DFT results

Within DFT (PBE), RuCo4Cu [C2/m, No. 12] (-1.2% axial strain in the [100] direction) is found to have a density of states within about 0.2 eV of the Fermi energy of 1.280 states/eV per atom, a spin polarization near the Fermi level of -33.84 %, a maximum site-projected spin moment of 1.525 μ_B, an E(ε) − E(0) of 1.593 meV/atom and a uniaxial stress (+ tensile, − compressive) of -3.792 GPa.